Computed values

MgV2O5 (Cmcm, orthorhombic)
functional: r²SCAN
largest atomic spin magnetic moment: 1.024 μ_B

Cu4MnTe4 (I-42m, tetragonal)
functional: HSE03
largest atomic spin magnetic moment: 4.234 μ_B

RbFeAlF6 (Imma, orthorhombic)
functional: r²SCAN
largest atomic spin magnetic moment: 3.710 μ_B

VTe2 (P63mc, hexagonal), at 2 GPa
functional: HSE06
remark: doubtful
largest atomic spin magnetic moment: 1.807 μ_B

BiTiF6 (R-3)
functional: HSE06
largest atomic spin magnetic moment: 0.908 μ_B

cubic K2ReCl6
functional: PBEsol+SOC
remark: not the ground state
largest atomic spin magnetic moment: 2.187 μ_B
largest single-atom μ_orb (magnitude): 0.068 μ_B
measured: ordered moment = 2.6 μB (for Re, neutron diffraction)

CrSeBr (C2/m), spins up-up-down
functional: rVV10
largest atomic spin magnetic moment: 2.738 μ_B
E − E(FM start): 47.65 meV per Cr atom

BaTaIrO6 (P312)
functional: SCAN0
largest atomic spin magnetic moment: 1.315 μ_B

Fe4Co4SiGe3 (Cm)
functional: HSE12s
largest atomic spin magnetic moment: 3.165 μ_B

CrGeO3 (Pmma, orthorhombic), spins alternating (100) planes
functional: PBEsol+SOC
largest atomic spin magnetic moment: 3.464 μ_B
largest single-atom μ_orb (magnitude): 0.029 μ_B

AgFe2SbTe4 (Fmm2, orthorhombic)
functional: HSE06
remark: not the ground state
largest atomic spin magnetic moment: 3.574 μ_B

Gd2CN2O2 (P-3m1, trigonal), -1.6% biaxial strain in the (0001) plane
functional: r²SCAN
largest atomic spin magnetic moment: 6.752 μ_B
strain energy: 5.481 meV atom⁻¹
average in-plane stress (tensile positive): -3.541 GPa